Computed values

| Formula | Space group | Case | Functional | Remark | Result |
|---|---|---|---|---|---|
| Al3Ir | P63/mmc | free-standing 1.93 nm thick (0001) film, 15 atomic layers, both faces Al-terminated and cut 1.32 Å above the next Al/Ir layer, 300 K, current along [11-20], by projection on atomic spheres | DFT (r2SCAN) | magnetic here, unlike the bulk, perhaps spuriously | fraction of the ballistic conductance carried by layer 7 from the top (Al) 0.8 %; G$_{layer}$/G$_{total}$ (ballistic, layer 8 from the top, Al/Ir) 12.0 % |
| Al$_{3}$Zr | No. 139 | free-standing [110] nanowire (d = 0.79 nm), D0_23, 16-atom axial repeat (Al$_{12}$Zr$_{4}$), T = 300 K, axial transport, atomic-sphere projection | DFT (r2SCAN) | magnetic here, unlike the bulk, perhaps spuriously; another spin state competes | fraction of the ballistic conductance carried by undercoordinated atoms 97.0 % |
| Al$_{3}$Ru$_{2}$ | No. 139 | self-supporting film (orientation (001), thickness 2.86 nm), 20-atomic-layer slab, Al-terminated on both sides, unrelaxed spacing of 1.26 Å to the subsurface Ru layer, T = 300 K, transport along [010], projected onto atomic spheres | DFT (r2SCAN) | - | fraction of the ballistic conductance carried by layer 1 from the top (Al) 0.9 %; fraction of the ballistic conductance carried by layer 2 from the top (Ru) 11.3 %; fraction of the ballistic conductance carried by layer 3 from the top (Al) 0.5 %; fraction of the ballistic conductance carried by layer 4 from the top (Ru) 9.2 %; fraction of the ballistic conductance carried by layer 5 from the top (Al) 1.2 %; fraction of the ballistic conductance carried by layer 6 from the top (Al) 0.9 % |
| VSi2 | P6222 | free-standing 1.13 nm thick (10-10) film, 17 atomic layers, both faces Si-terminated and cut 0.64 Å above the next Si layer, 300 K, current along [1-210], by projection on atomic spheres | DFT (r2SCAN) | magnetic here, unlike the bulk, perhaps spuriously; functionals differ widely on its moments | fraction of the ballistic conductance carried by layer 13 from the top (Si) 0.7 %; fraction of the ballistic conductance carried by layer 14 from the top (Si) 0.6 %; fraction of the ballistic conductance carried by layer 15 from the top (V) 23.7 %; fraction of the ballistic conductance carried by layer 16 from the top (Si) 0.7 %; fraction of the ballistic conductance carried by layer 17 from the top (Si) 5.8 % |
| Ta2Si | I4/mcm | free-standing 0.84 nm diameter [110] nanowire, 30 atoms per repeat, as Ta20Si10, 300 K, current along the wire, by projection on atomic spheres | DFT (r2SCAN) | partly reconstructed from the ideal cut; magnetic here, unlike the bulk, perhaps spuriously; very sensitive to the Fermi level; another spin state competes | fraction of the ballistic conductance carried by undercoordinated atoms 92.0 % |
| IrSi | No. 62 | self-supporting film (orientation (001), thickness 3.14 nm), 40-atomic-layer slab, Si-terminated on both sides, unrelaxed spacing of 0.89 Å to the subsurface Ir layer, T = 300 K, transport along [010], projected onto atomic spheres | DFT (r2SCAN) | - | fraction of the ballistic conductance carried by layer 13 from the top (Si) 0.3 %; fraction of the ballistic conductance carried by layer 14 from the top (Ir) 4.7 %; fraction of the ballistic conductance carried by layer 15 from the top (Ir) 4.8 %; fraction of the ballistic conductance carried by layer 16 from the top (Si) 0.4 %; fraction of the ballistic conductance carried by layer 17 from the top (Si) 0.3 %; fraction of the ballistic conductance carried by layer 18 from the top (Ir) 4.8 % |
| NTa | No. 187 | self-supporting film (orientation (10-10), thickness 3.05 nm), 24 at. layers, dissimilar faces, top Ta-term., T = 300 K, I ∥ [0001], atomic-sphere-projected | DFT (r2SCAN) | - | fraction of the ballistic conductance carried by layer 19 from the top (Ta) 2.2 %; fraction of the ballistic conductance carried by layer 20 from the top (N) 0.8 %; fraction of the ballistic conductance carried by layer 21 from the top (Ta) 8.4 %; fraction of the ballistic conductance carried by layer 22 from the top (N) 0.7 %; fraction of the ballistic conductance carried by layer 23 from the top (Ta) 8.3 %; fraction of the ballistic conductance carried by layer 24 from the top (N) 5.7 % |
| Co | P63/mmc | free-standing 1.19 nm thick (0001) film, 6 atomic layers, with 9.6 O atoms/nm² adsorbed in an ordered layer on the top face, 300 K, current along [11-20], by projection on atomic spheres | DFT (PBEsol) | - | ballistic conductance fraction on the O adatoms 2.1 %; G$_{layer}$/G$_{total}$ (ballistic, layer 1 from the top) 18.3 %; G$_{layer}$/G$_{total}$ (ballistic, layer 2 from the top) 13.5 %; G$_{layer}$/G$_{total}$ (ballistic, layer 3 from the top) 15.2 %; G$_{layer}$/G$_{total}$ (ballistic, layer 4 from the top) 17.6 %; G$_{layer}$/G$_{total}$ (ballistic, layer 5 from the top) 14.4 % |
| Ir | No. 225 | self-supporting film (orientation (111), thickness 3.11 nm), 14 atomic planes, ordered array of 7.8 F adatoms per nm² on the upper surface, at 300 K, current flow in the [10-1] direction, resolved by projecting onto atom-centered spheres | DFT (r2SCAN) | - | G$_{layer}$/G$_{total}$ (ballistic, layer 12 from the top) 6.4 %; G$_{layer}$/G$_{total}$ (ballistic, layer 13 from the top) 7.8 %; G$_{layer}$/G$_{total}$ (ballistic, layer 14 from the top) 9.1 % |
| AlOs | No. 221 | self-supporting film (orientation (100), thickness 1.95 nm), thickness 13 atomic layers, two Al-terminated surfaces, T = 300 K, I ∥ [010], resolved by atomic-sphere weights | DFT (r2SCAN) | - | fraction of the ballistic conductance carried by layer 1 from the top (Al) 0.6 %; fraction of the ballistic conductance carried by layer 2 from the top (Os) 11.5 %; fraction of the ballistic conductance carried by layer 3 from the top (Al) 0.4 %; fraction of the ballistic conductance carried by layer 4 from the top (Os) 17.9 %; fraction of the ballistic conductance carried by layer 5 from the top (Al) 0.5 %; fraction of the ballistic conductance carried by layer 6 from the top (Os) 18.9 % |
| CW | No. 187 | self-supporting film (orientation (0001), thickness 1.28 nm), conduction along [11-20] at 300 K, decomposed by atomic-sphere projection, ordered array of 6.8 fluorine adatoms per nm² on the upper face of 9 atomic layers ending in tungsten on both sides | DFT (r2SCAN) | - | ballistic conductance fraction on the F adatoms 0.6 %; fraction of the ballistic conductance carried by layer 1 from the top (W) 25.6 %; fraction of the ballistic conductance carried by layer 2 from the top (C) 0.7 %; fraction of the ballistic conductance carried by layer 3 from the top (W) 14.0 %; fraction of the ballistic conductance carried by layer 4 from the top (C) 0.2 %; fraction of the ballistic conductance carried by layer 5 from the top (W) 13.7 % |